Calculated properties

Task: estimate the LAK + Boltzmann transport with a constant mean free path result for half-Heusler LiInSn (r2SCAN structure) (remark: the same calculation in r2SCAN missed its lab check; its Fermi surface is small, so slight doping could change this greatly).
Answer: ordinary R_H at 295 K (low-field limit, negative if electron-like) -190 ×10⁻¹⁰ m³/C

Task: estimate the LAK + Boltzmann transport with a constant mean free path result for NaCl-type ScSe (r2SCAN structure) (remark: the same calculation in r2SCAN missed its lab check; the lattice has imaginary phonons at 295 K in one or more functionals).
Answer: ordinary R_H at 295 K (low-field limit, negative if electron-like) -1.98 ×10⁻¹⁰ m³/C

Q: What does PBEsol + Boltzmann transport with a constant mean free path give for LaPd2Ga3 in P6/mmm (r2SCAN structure) (remark: the same calculation in r2SCAN missed its lab check)?
A: The initial slope dρ_H/dB of the ordinary Hall resistivity for B ∥ a at 295 K (negative if electron-like) is 1.39 ×10⁻¹⁰ m³/C, the low-field ordinary Hall coefficient R_H at 295 K for B ∥ c is 0.631 ×10⁻¹⁰ m³/C and the low-field ordinary Hall constant at 295 K, averaged over field directions (positive if hole-like) is 1.14 ×10⁻¹⁰ m³/C.

Task: estimate the r2SCAN + Boltzmann transport with electron-phonon scattering result for NiAs-type RhTe (remark: this method missed its lab check on Hall coefficients for a constant mean free path).
Answer: initial slope dρ_H/dB of the ordinary Hall resistivity for B ∥ a at 295 K (negative if electron-like) 0.706 ×10⁻¹⁰ m³/C, low-field ordinary Hall coefficient R_H at 295 K for B ∥ c -1.32 ×10⁻¹⁰ m³/C and low-field ordinary Hall constant at 295 K, averaged over field directions (positive if hole-like) 0.030 ×10⁻¹⁰ m³/C

Task: estimate the r2SCAN + Boltzmann transport with a constant mean free path result for rock salt InTe (r2SCAN structure) (remark: this method missed its lab check; without dispersion, so weakly bound layers or chains may lie too far apart).
Answer: ordinary R_H at 295 K (low-field limit, negative if electron-like) -3.66 ×10⁻¹⁰ m³/C

Q: What does PBEsol + Boltzmann transport with a constant mean free path give for YNi₄P₂ in P4₂/mnm (r2SCAN structure) (remark: the same calculation in r2SCAN missed its lab check)?
A: The initial slope dρ_H/dB of the ordinary Hall resistivity for B ∥ a at 295 K (negative if electron-like) is 1.18 ×10⁻¹⁰ m³/C, the low-field ordinary Hall coefficient R_H at 295 K for B ∥ c is 7.10 ×10⁻¹⁰ m³/C and the low-field ordinary Hall constant at 295 K, averaged over field directions (positive if hole-like) is 3.15 ×10⁻¹⁰ m³/C.

Q: What does HSE06 + Boltzmann transport with a constant relaxation time give for D024 TiPt3 in P63/mmc (r2SCAN structure) (remark: the same calculation in r2SCAN missed its lab check on Hall coefficients for a constant mean free path)?
A: The initial slope dρ_H/dB of the ordinary Hall resistivity for B ∥ a at 295 K (negative if electron-like) is 120 ×10⁻¹⁰ m³/C, the low-field ordinary Hall coefficient R_H at 295 K for B ∥ c is 247 ×10⁻¹⁰ m³/C and the low-field ordinary Hall constant at 295 K, averaged over field directions (positive if hole-like) is 163 ×10⁻¹⁰ m³/C.

Task: estimate the r2SCAN + Boltzmann transport with a constant relaxation time result for L12 Pt3Zn in Pm-3m (r2SCAN structure) (remark: this method missed its lab check on Hall coefficients for a constant mean free path).
Answer: ordinary R_H at 295 K (low-field limit, negative if electron-like) 0.763 ×10⁻¹⁰ m³/C

Q: What does PBEsol + Boltzmann transport with a constant relaxation time give for LuPtAl in Pnma (r2SCAN structure, axes b < a < c) (remark: the same calculation in r2SCAN missed its lab check on Hall coefficients for a constant mean free path; the mean Hall coefficient's sign depends on the scattering that is assumed)?
A: The initial slope dρ_H/dB of the ordinary Hall resistivity for B ∥ a at 295 K (negative if electron-like) is 3.29 ×10⁻¹⁰ m³/C, the 295 K ordinary Hall coeff. (low field, B along b, − for electrons, + for holes) is 3.86 ×10⁻¹⁰ m³/C, the low-field ordinary Hall coefficient R_H at 295 K for B ∥ c is 3.81 ×10⁻¹⁰ m³/C and the low-field ordinary Hall constant at 295 K, averaged over field directions (positive if hole-like) is 3.65 ×10⁻¹⁰ m³/C.

Task: estimate the r2SCAN + Boltzmann transport with a constant mean free path result for Ni2Si in Pnma (r2SCAN structure, axes b < a < c) (remark: this method missed its lab check; the mean Hall coefficient's sign depends on the scattering that is assumed; the bands' parts of the mean Hall coefficient nearly cancel, so unequal scattering could change even its sign).
Answer: initial slope dρ_H/dB of the ordinary Hall resistivity for B ∥ a at 295 K (negative if electron-like) -0.268 ×10⁻¹⁰ m³/C, 295 K ordinary Hall coeff. (low field, B along b, − for electrons, + for holes) -1.80 ×10⁻¹⁰ m³/C, low-field ordinary Hall coefficient R_H at 295 K for B ∥ c 0.182 ×10⁻¹⁰ m³/C and low-field ordinary Hall constant at 295 K, averaged over field directions (positive if hole-like) -0.628 ×10⁻¹⁰ m³/C

Task: estimate the PBEsol + Boltzmann transport with a constant relaxation time result for TlCuSe2 in I-42d (r2SCAN structure) (remark: the same calculation in r2SCAN missed its lab check on Hall coefficients for a constant mean free path; its Fermi surface is small, so slight doping could change this greatly; it has a gap, or nearly one, in some functional, so may be no metal).
Answer: initial slope dρ_H/dB of the ordinary Hall resistivity for B ∥ a at 295 K (negative if electron-like) -513 ×10⁻¹⁰ m³/C, low-field ordinary Hall coefficient R_H at 295 K for B ∥ c -584 ×10⁻¹⁰ m³/C and low-field ordinary Hall constant at 295 K, averaged over field directions (positive if hole-like) -537 ×10⁻¹⁰ m³/C

Task: estimate the r2SCAN with spin–orbit coupling + Boltzmann transport with a constant relaxation time result for SrGaGe in P6₃/mmc (r2SCAN structure) (remark: the same calculation in r2SCAN missed its lab check on Hall coefficients for a constant mean free path; the mean Hall coefficient's sign depends on the scattering that is assumed).
Answer: initial slope dρ_H/dB of the ordinary Hall resistivity for B ∥ a at 295 K (negative if electron-like) -3.86 ×10⁻¹⁰ m³/C, low-field ordinary Hall coefficient R_H at 295 K for B ∥ c -2.85 ×10⁻¹⁰ m³/C and low-field ordinary Hall constant at 295 K, averaged over field directions (positive if hole-like) -3.52 ×10⁻¹⁰ m³/C